DFT results

r2SCAN meta-GGA predicts that HfOS (P2₁3, cubic) has an elastic stiffness C11 of 236 GPa, an elastic stiffness C12 of 109 GPa and an elastic stiffness C44 of 65.8 GPa.
r2SCAN meta-GGA gives Y₃Sc₇ (C2/m, monoclinic) an elastic stiffness C46 of 4.1 GPa.
r2SCAN meta-GGA gives Fe₄Co₈Al₃Si (R3̄m, rhombohedral) an elastic stiffness C11 of 402 GPa, an elastic stiffness C12 of 132 GPa, an elastic stiffness C13 of 103 GPa, an elastic stiffness C33 of 431 GPa, an elastic stiffness C44 of 107 GPa and an elastic stiffness C14 of 39.0 GPa.
r2SCAN meta-GGA gives Y₂Ti₂O₅S₂ (I4/mmm, tetragonal) an elastic stiffness C11 of 267 GPa, an elastic stiffness C12 of 87.8 GPa, an elastic stiffness C13 of 100 GPa, an elastic stiffness C33 of 183 GPa, an elastic stiffness C44 of 50.7 GPa and an elastic stiffness C66 of 112 GPa.
r2SCAN meta-GGA predicts that YHf₂Sn (Cmcm, orthorhombic) has an elastic stiffness C44 of 50.6 GPa, an elastic stiffness C55 of 90.3 GPa and an elastic stiffness C66 of 52.4 GPa.
r²SCAN+rVV10 predicts that Ba2ZnBiSb (Cmc21) has an elastic stiffness C11 of 66.7 GPa, an elastic stiffness C12 of 24.0 GPa, an elastic stiffness C13 of 25.1 GPa, an elastic stiffness C22 of 49.8 GPa, an elastic stiffness C23 of 24.7 GPa and an elastic stiffness C33 of 36.8 GPa.
r2SCAN meta-GGA gives TiMnP (Pnma) an elastic stiffness C44 of 136 GPa, an elastic stiffness C55 of 118 GPa and an elastic stiffness C66 of 160 GPa.
r²SCAN+U predicts that Rb₂U(PO₄)₂ (P3̄, trigonal) has an elastic stiffness C11 of 48.0 GPa, an elastic stiffness C12 of 9.1 GPa, an elastic stiffness C13 of 33.5 GPa, an elastic stiffness C33 of 81.8 GPa, an elastic stiffness C44 of 13.5 GPa and an elastic stiffness C14 of 3.0 GPa.
r²SCAN+rVV10 gives Bi₂Te₂S (P2₁/m, monoclinic) an elastic stiffness C46 of 10.1 GPa.
r²SCAN+rVV10 gives ordered Rb₀.₅K₁.₅NaAs (P3m1, trigonal) an elastic stiffness C11 of 37.3 GPa, an elastic stiffness C12 of 11.4 GPa, an elastic stiffness C13 of 8.9 GPa, an elastic stiffness C33 of 29.8 GPa, an elastic stiffness C44 of 9.6 GPa and an elastic stiffness C14 of 0.2 GPa.
r2SCAN meta-GGA predicts that LaSc2O4 (Fd-3m) has an elastic stiffness C11 of 174 GPa, an elastic stiffness C12 of 133 GPa and an elastic stiffness C44 of 66.2 GPa.
r2SCAN meta-GGA predicts that ordered Sc₃.₅In₁.₅N (Cmmm, orthorhombic) has an elastic stiffness C44 of 71.9 GPa, an elastic stiffness C55 of 83.9 GPa and an elastic stiffness C66 of 54.0 GPa.
r2SCAN meta-GGA predicts that V₃S₅ (P1, triclinic) has an elastic stiffness C44 of 47.3 GPa, an elastic stiffness C55 of 61.6 GPa, an elastic stiffness C66 of 45.5 GPa, an elastic stiffness C14 of 5.6 GPa, an elastic stiffness C15 of 0.9 GPa and an elastic stiffness C16 of 3.0 GPa.
r2SCAN meta-GGA gives BaMg₂S₃ (Immm, orthorhombic) an elastic stiffness C44 of 40.2 GPa, an elastic stiffness C55 of 23.0 GPa and an elastic stiffness C66 of 37.9 GPa.
r²SCAN+U gives LaMn₃Ga₄O₁₂ (Im3̄, cubic) an elastic stiffness C11 of 352 GPa, an elastic stiffness C12 of 142 GPa and an elastic stiffness C44 of 112 GPa.
r2SCAN meta-GGA predicts that Bi₂ZnO₄ (C2/m, monoclinic) has an elastic stiffness C11 of 103 GPa, an elastic stiffness C12 of 22.5 GPa, an elastic stiffness C13 of 39.5 GPa, an elastic stiffness C22 of 162 GPa, an elastic stiffness C23 of 46.9 GPa and an elastic stiffness C33 of 78.5 GPa.